r2SCAN run on Cr3B4 (Immm, No. 71) finished: first-neighbor distance r(B–B) = 1.70 Å, Cr–B nearest-neighbor distance = 2.16 Å
r2SCAN run on La2IrPd (P2_1/m, No. 11) finished: La–Ir nearest-neighbor distance = 2.93 Å, Ir–Pd nearest-neighbor distance = 2.97 Å